Calculated properties

When a sheet of SnO is calculated with PBEsol, the IP is 5.54 eV.
We ran r2SCAN on a freestanding sheet of WS2 (tungsten(IV) sulfide) and found that its IP is 5.92 eV.
When a sheet of Ge4SSeTe2 (+1% biaxial strain in its plane) is calculated with HSE06@PBE, the IP is 4.49 eV.
We ran r2SCAN on a sheet of ZrSe2 and found that its IP is 6.02 eV.
We ran PBE on a freestanding sheet of GdYBr6 and found that its IP is 7.55 eV.
When a freestanding sheet of PtSSe is calculated with LDA+SOC (remark: doubtful), the IP is 6.37 eV.
When a freestanding sheet of PbS (lead sulphide) (lattice parameters set to PbSe values) is calculated with PBEsol, the IP is 4.82 eV.
When a sheet of Ga4TeSeS2 (+2% biaxial strain in its plane) is calculated with LDA (remark: doubtful), the IP is 5.84 eV.
We ran PBEsol on a freestanding sheet of AlB3N2P2 (-3% in-plane biaxial strain) (remark: doubtful) and found that its IP is 4.83 eV.
We ran r2SCAN on a freestanding sheet of HfSTe (-1% in-plane biaxial strain) and found that its IP is 4.80 eV.
We ran PBE on a freestanding sheet of SnCdS2 (lattice parameters set to SnCdSe2 values) (remark: doubtful) and found that its IP is 5.63 eV.
When a freestanding sheet of CrSBr (chromium thiobromide) (uniaxially strained in-plane by -2.4%, normal to a shortest lattice vector) is calculated with PBE, the IP is 5.80 eV.
When a freestanding sheet of CaMg2Cl6 is calculated with r2SCAN, the IP is 8.61 eV.
We ran PBEsol on a freestanding sheet of CdBr2 (cadmium dibromide) and found that its IP is 7.19 eV.
We ran HSE06@PBE on a freestanding sheet of SiP (silicon monophosphide) (-1% in-plane biaxial strain) and found that its IP is 6.21 eV.
When a freestanding sheet of GeSb2Te4 (GST-124) is calculated with PBE (remark: doubtful), the IP is 5.13 eV.
When a freestanding sheet of Sn3V2O8 (+2.4% in-plane biaxial strain) is calculated with PBE, the IP is 5.65 eV.
We ran PBEsol on a freestanding sheet of SnSe (tin(II) selenide) (-1% in-plane biaxial strain) and found that its IP is 4.09 eV.
When a freestanding sheet of SnSSe (+1.5% in-plane biaxial strain) is calculated with PBE+SOC (remark: doubtful), the IP is 6.09 eV.
We ran PBE on a freestanding sheet of Bi2InSbTe6 (+0.5% in-plane biaxial strain) (remark: doubtful) and found that its IP is 5.28 eV.
When a freestanding sheet of SnHgSeTe (+1.5% in-plane biaxial strain) is calculated with PBE (remark: doubtful), the IP is 4.82 eV.
When a freestanding sheet of MoS2 (molybdenum(IV) sulfide) (-2.4% in-plane biaxial strain) is calculated with HSE06@PBE, the IP is 5.97 eV.
When a sheet of BiSb3Te6 (+2% biaxial strain in its plane) is calculated with PBE, the IP is 5.22 eV.
When a freestanding sheet of SnS2 (stannic sulfide) (+3% in-plane biaxial strain) is calculated with TPSS, the IP is 7.08 eV.
When a freestanding sheet of HfZrSeS3O2 (+1% in-plane biaxial strain) is calculated with LDA (remark: doubtful), the IP is 5.38 eV.
When a freestanding sheet of WMoS2Se2 is calculated with PBE (remark: doubtful), the IP is 5.31 eV.
We ran r2SCAN on a freestanding sheet of HfSnS4 and found that its IP is 6.94 eV.
When a freestanding sheet of AlBSb2 is calculated with PBEsol, the IP is 4.87 eV.
When a sheet of ScSbSeTe2 (+1% uniaxial strain along a shortest lattice vector) is calculated with LDA (remark: doubtful: the k-points may have missed a band edge, or a crossing of bands), the IP is 6.05 eV.
We ran MS2 on a sheet of GaTe and found that its IP is 5.47 eV.
We ran HSE06@PBE on a freestanding sheet of SnO2 (tin(IV) oxide) and found that its IP is 9.66 eV.
We ran r2SCAN on a sheet of HSnPO3 (+1.5% uniaxial strain in its plane, at right angles to a shortest lattice vector) and found that its IP is 6.40 eV.